Computed values

PET-MAD-S 1.6 (machine-learned potential) predicts that a neutral Al-on-I antisite (next to 5 La) in La3Al2I2 [P-1] (28-atom cell, from the pure elements) has a formation energy E_f of 4.29 eV.
r²SCAN predicts that the Bi2Se2Te(100) surface [Immm] (6.4-Å-thick slab) has an average nearest-neighbor distance of 2.871 Å, a separation of the film's two opposite outermost atomic planes of 4.684 Å and a shortest interatomic distance of 2.740 Å.
PET-MAD-S 1.6 (machine-learned potential) predicts that Cs2PbSbH [P21/m] has a B0 of 14 GPa.
PBEsol+DMFT predicts that Ni5As [C2/m] has a computed Eg of 0.00 eV.
HISS+SOC gives the ScRbTe2(11-20) surface [P63/mmc] (10.6-Å-thick slab) a computed Eg of 2.05 eV.
r²SCAN gives the Mn2SrF6(010) surface [C2/m] (8.1-Å-thick slab) (remark: not the ground state) an ionization potential (IP) of 4.79 eV.
MACE-MPA-0 (machine-learned potential) predicts that Al_Ge in InGeO3 [P-31m] (substitution level 1/6) has a substitutional energy of -1.79 eV.
LDA gives the IrSrSi(001) surface [P213] (6.4-Å-thick slab) (remark: doubtful: it includes the strain energy of another functional's geometry) a specific surface energy of 1.52 J/m².
GGA-PBEsol predicts that neutral C_i in InHf2N [P63/mmc] (32-atom cell, chemical potentials of the pure elements) has a formation energy E_f of 1.72 eV.
SCAN gives HfZr2TiS2O6 [C2] (remark: doubtful: it includes the strain energy of another functional's geometry) a ΔEf of -2.95 eV/atom.
HSE predicts that Ge substituting for P (site 1 of 3) in In2Ga2P3Sb [P3m1] (1 in 12) has a computed HOMO-LUMO energy gap ΔEHL of 0.000 eV.
r²SCAN predicts that neutral Hf_P in Pd2HfP2 [P-3m1] (supercell of 30 atoms) has a N(E) within ~0.4 eV of EF of 0.455 states/eV per atom.